Q: What does r²SCAN give for V_N^{×} in Hf4N3 (space group C2/m, no. 12)?
A: The change in total supercell magnetisation on introducing a vacancy is 0.00 μ_B.

Q: What does r2SCAN+rVV10 give for V_Sc^{×} in Ag3ScCl6 (space group R-3, no. 148)?
A: The change in total supercell magnetisation on introducing a vacancy is 2.99 μ_B.

Task: estimate the r²SCAN result for V_O^{×} in Na2Ni2B12O21 (space group C2/c, no. 15).
Answer: change in total supercell magnetisation on introducing a vacancy 0.00 μ_B

Task: estimate the r2SCAN+U result for a neutral O vacancy in Lu2MnTiO6 (space group P21/c).
Answer: change in total supercell magnetisation on introducing a vacancy 0.00 μ_B